Simulation summary

Formula; System; Functional; Remark; Result
bare (100) face of TiN; "reaction [C6H5N]H* + Mn(iPr-amd)2 → [C6H5N]Mn(iPr-amd)* + HiPr-amd (Mn(iPr-amd)2 = bis(N,N'-diisopropylacetamidinato)manganese) at a full inhibitor layer of aniline (bound by aniline → C6H6N* + ½ H2; 4.5 per nm²), less one molecule per cell,, 1.78 nm² cell, gas at 10 Pa"; transition-state theory on r²SCAN+rVV10; "not checked against measurements; a higher saddle may lie on the way; an unconfirmed saddle; with estimated vibrations"; "Arrhenius activation energy of the reaction from the adsorbed state (250 °C) 2.75 eV; log10 of the prefactor of the reaction from the adsorbed state in s⁻¹ (250 °C) 12.1; log10 of the rate constant of the reaction from the adsorbed state in s⁻¹ (250 °C) -14.4; log10 of the reverse rate constant in s⁻¹ (250 °C) 11.4; log10 of the reaction probability per collision (250 °C) -27.4"
bare Cu(110); "reaction C4H9S* → C4H9* + S* at a full inhibitor layer of butanethiol (bound by BuSH → C4H9S* + ½ H2; 5.6 per nm²), 1.08 nm² cell"; optB88-vdW//r²SCAN+rVV10; "r2SCAN+rVV10 missed its lab check on layers' densities and losses; other bonds change too"; activation barrier 1.18 eV
amorphous HfO2 surface bearing 6.7 OH groups per nm²; "HfCl4 adsorbed on a full inhibitor layer of FC6H4NH2 (bound by FC6H4NH2 + OH* → C6H5NF* + H2O; 3.3 per nm²), 1.19 nm² cell"; transition-state theory on ωB97M-V//r²SCAN+rVV10; "not checked against measurements; it binds more strongly between the inhibitors; one patch of a glass that a learned potential made; rates may be too high at low temperature; with estimated vibrations"; "Arrhenius activation energy of molecular desorption (250 °C) 0.82 eV; log10 of the rate constant of molecular desorption in s⁻¹ (150 °C) 8.4; log10 of the rate constant of molecular desorption in s⁻¹ (250 °C) 10.3; log10 of the rate constant of molecular desorption in s⁻¹ (350 °C) 11.6"
bare W(110); "reaction [C4H9S]* + Mo(NtBu)2(NMe2)2 → NMe2* + [C4H9S]Mo(NtBu)2(NMe2) (Mo(NtBu)2(NMe2)2 = bis(tert-butylimido)bis(dimethylamido)molybdenum) at a full inhibitor layer of butanethiol (bound by BuSH → C4H9S* + ½ H2; 6.1 per nm²), less one molecule per cell,, 1.48 nm² cell"; rev-vdW-DF2//r²SCAN+rVV10; "not checked against measurements; from a constrained structure, not a true saddle; the reference layer relaxed to a lower form"; "transition-state energy (relative to the separated reactants) 7.24 eV; activation barrier (from the adsorbed state) 7.91 eV"
amorphous SiO2 with 4.1 OH per nm²; "dicobalt hexacarbonyl tert-butylacetylene adsorbed on a full inhibitor layer of (dimethylamino)trimethylsilane (bound by SiMe3(NMe2) + H* → SiC3H9* + C2H7N; 2.8 per nm²), 1.45 nm² cell, gas at 10 Pa"; transition-state theory on rev-vdW-DF2//r²SCAN+rVV10; "not checked against measurements; one patch of a glass that a learned potential made; the slab has a lower form; with estimated vibrations"; log10 of the equilibrium fractional coverage by the intact molecule, ignoring reactions (250 °C) -10.7
clean (0001) facet of Ru; "reaction Hf(MeCp)2Me2 → C14H19Hf* + H* (by C-H scission; Hf(MeCp)2Me2 = dimethylbis(methylcyclopentadienyl)hafnium) at a full inhibitor layer of (dimethylamino)trimethylsilane (bound by SiMe3(NMe2) → SiC5H14N* + ½ H2; 1.9 per nm²), 1.57 nm² cell, gas at 10 Pa"; transition-state theory on r²SCAN+rVV10; "not checked against measurements; assumes that the H is carried off; the inhibitors move aside, over an unknown barrier; with estimated vibrations"; "log10 of the net rate per site in s⁻¹, ignoring competing reactions (150 °C) -7.0; log10 of the net rate per site in s⁻¹, ignoring competing reactions (250 °C) -6.3; log10 of the net rate per site in s⁻¹, ignoring competing reactions (350 °C) -5.8"